Calculated properties

compound  space group  case  functional  result
Cs2SnAs2  Ibam  holes  HSE06 + spin-orbit coupling  S (900 K, doping 1e+18 cm⁻³) 694 μV K⁻¹; S (900 K, doping 1e+19 cm⁻³) 496 μV K⁻¹; S (900 K, doping 1e+20 cm⁻³) 303 μV K⁻¹; S (900 K, doping 1e+21 cm⁻³) 138 μV K⁻¹
As₂Pd₂Pr  I4/mmm  -  r2SCAN meta-GGA  electron–phonon coupling constant λ 0.58; share of the total EPC constant due to the three lowest-frequency phonon branches 49 %; superconducting T_c without 4f moments 1.2 K; superconducting transition temperature from an anisotropic calculation without 4f moments 1.4 K; superconducting transition temperature from the McMillan equation without 4f moments 1.4 K; superconducting transition temperature from the Allen–Dynes equation without 4f moments 1.4 K
INZn₂  Pnma  -  r2SCAN meta-GGA  isochoric specific heat capacity (298 K) 0.313 J/(g K)
IrS2  Pnma  holes  HSE06 + spin-orbit coupling  S (300 K, doping 1e+18 cm⁻³) 644 μV K⁻¹; S (300 K, doping 1e+19 cm⁻³) 446 μV K⁻¹; S (300 K, doping 1e+20 cm⁻³) 249 μV K⁻¹; S (300 K, doping 1e+21 cm⁻³) 74 μV K⁻¹